{"formula": "orthorhombic La₂NiPdMn₂Ge₄", "sg": "C222", "xc": "r2SCAN", "E_mix (ref. LaPdMnGe₂ and LaNiMnGe₂, both I4̄m2) [meV/atom]": -2.212, "ν_H": 0.275, "aggregate compressional wave velocity V_P [km s⁻¹]": 4.801, "S-wave velocity of the polycrystalline material [km s⁻¹]": 2.673, "Debye temperature from elastic constants [K]": 332.3}